Calculated properties

normal Si-Si bond close to the SiO2/Si0.75Ge0.25(001) interface, with the Si0.75Ge0.25 relaxed, depth in Si0.75Ge0.25 = 1.3 Å relative to interface 2, first-shell neighbours 2×O, 2×Si by HSE06 hybrid DFT (remark: one site in one model; shallow levels aren't counted) -> q (E_VBM ≤ E_F ≤ E_CBM, Si0.75Ge0.25) 0.00 e
O vacancy with added H and F near the interface of HfO2/SiO2 on Si0.75Ge0.25(001) strained to Si, on the amorphous SiO2 side, 0.1 Å from interface 1 between SiO2 and the top (001) face of Si0.75Ge0.25 by HSE06 hybrid DFT (remark: one site in one model; shallow levels aren't counted) -> q (E_VBM ≤ E_F ≤ E_CBM, Si0.75Ge0.25) 0.00 e